DFT results

At the transition-state theory on optB88-vdW//r2SCAN+rVV10 level, the reaction [C2H3O2]* + Mo(CO)6 → [C2H3O2]Mo(CO)5* + CO at a full inhibitor layer of acetic acid (bound by AcOH + OH* → C2H3O2* + H2O; 5.4 per nm²), less one molecule per cell, on amorphous Al₂O₃ surface with an OH density of 7.2 nm⁻² (1.11 nm² slab cell, gas phase at 10 Pa) (remark: not checked against measurements; one patch of a glass that a learned potential made; the reference layer relaxed to a lower form; the slab has a lower form; with estimated vibrations) shows an activation energy for reaction out of the adsorbed state from the Arrhenius equation at 250 °C of 1.19 eV, a base-10 logarithm of the unimolecular rate constant from the adsorbed state in s⁻¹ at 250 °C of 0.7, a decadic logarithm of the reverse reaction rate constant, k in s⁻¹, at 250 °C of 8.8 and a log10 of the reaction probability per impingement at T = 250 °C of -8.3.